Crystal	Space group	Functional	Energy of exfoliation [meV Å⁻²]	Exfoliation energy per atom [meV per atom]	E_exf (lower-energy stacking) [meV Å⁻²]	Monolayer density of states at the Fermi level [per eV per atom]	Work function of the layer [eV]
MnGeTe4	P2/m	r²SCAN+rVV10	21.0	91	22.3	0.38	5.06